## excess argon atom in a-WN, in one cell, at the highest saddle of the easiest endless path, with nearby atoms W 2.22, N 2.35, N 2.41, W 2.47, N 2.54 Å away, without zero-point energy
r2SCAN results
remark: not checked against measurements; for H in metallic glasses such barriers are mostly above the measured ones; a learned potential made the glass
apparent activation energy of Ar permeation per atom, gas-phase reference: 9.52 eV

## excess helium atom in a-TaN, in one cell, at the highest saddle of the easiest endless path, with nearby atoms Ta 1.81, Ta 2.00, N 2.08 Å away, without zero-point energy
PBEsol on rescaled r2SCAN geometries results
remark: not checked against measurements; for H in metallic glasses such barriers are mostly above the measured ones; a learned potential made the glass
apparent activation energy of He permeation per atom, gas-phase reference: 3.66 eV
E_a,diff: 2.79 eV

## excess hydrogen atom in a-Ru37Ta37N26, mean over cells, without zero-point energy
RPBE on rescaled r2SCAN geometries results
remark: not checked against measurements; for H in metallic glasses such barriers are mostly above the measured ones; a learned potential made the glass
permeation activation energy (per atom, referenced to gas-phase H2): 0.57 eV
E_a,diff: 0.71 eV

## excess fluorine atom in a-W4N, in one cell, at the highest saddle of the easiest endless path, with nearby atoms W 2.05, W 2.07, W 2.50 Å away, without zero-point energy
PBEsol on rescaled r2SCAN geometries results
remark: not checked against measurements; an unconverged hop may be higher; for H in metallic glasses such barriers are mostly above the measured ones; a learned potential made the glass
permeation activation energy (per atom, referenced to gas-phase F2): 0.68 eV

## excess boron atom in a-WN, in one cell, at the highest saddle of the easiest endless path, with nearby atoms N 1.48, N 1.50, W 2.14, W 2.31, W 2.60 Å away, without zero-point energy
r2SCAN results
remark: not checked against measurements; for H in metallic glasses such barriers are mostly above the measured ones; a learned potential made the glass
E_perm per atom vs. α-rhombohedral B: 2.41 eV

## excess sulfur atom in a-Ta36Si14N50, in one cell, at the highest saddle of the easiest endless path, with nearby atoms Si 2.03, Ta 2.34, Ta 2.61, Ta 2.63 Å away, without zero-point energy
PBEsol on rescaled r2SCAN geometries results
remark: not checked against measurements; a cell of the glass isn't fully settled; the settled glass's own saddles weren't calculated, which makes the barrier unsure; for H in metallic glasses such barriers are mostly above the measured ones; a learned potential made the glass
permeation activation energy E_P per atom relative to S2 gas in its triplet state: 1.79 eV

## excess nitrogen atom in a-Ta50N32O18, mean over cells, without zero-point energy
r2SCAN results
remark: not checked against measurements; a cell of the glass isn't fully settled; the settled glass's own saddles weren't calculated, which makes the barrier unsure; an unconverged hop may be higher; exchange with the host's own atoms wasn't searched, and may be easier; for H in metallic glasses such barriers are mostly above the measured ones; a learned potential made the glass
permeation activation energy (per atom, referenced to gas-phase N2): 0.29 eV

## excess bromine atom in a-TiSi, in one cell, at the highest saddle of the easiest endless path, with nearby atoms Ti 2.43, Si 2.53, Ti 2.64, Si 2.68, Ti 2.79, Ti 2.80, Ti 2.82 Å away, without zero-point energy
r2SCAN results
remark: not checked against measurements; for H in metallic glasses such barriers are mostly above the measured ones; a learned potential made the glass
permeation activation energy (per atom, referenced to gas-phase Br2): 3.58 eV

## excess chlorine atom in a-Al60Ti40, in one cell, at the highest saddle of the easiest endless path, with nearby atoms Ti 2.29, Ti 2.30, Ti 2.32, Al 2.39, Al 2.40 Å away, without zero-point energy
r2SCAN results
remark: not checked against measurements; the chain of hops may not join up in DFT; for H in metallic glasses such barriers are mostly above the measured ones; a learned potential made the glass
permeation activation energy (per atom, referenced to gas-phase Cl2): 1.53 eV